Computed values

Crystal & Symmetry & Method & Density of states at the Fermi level [per eV per atom] \\
\hline
hafnium rhodium arsenide (Hf3Rh4As4) & Pm & DFT-r2SCAN & 0.68 \\
Ba4I2SiTe & P2/m & r2SCAN+rVV10 & 0.049 \\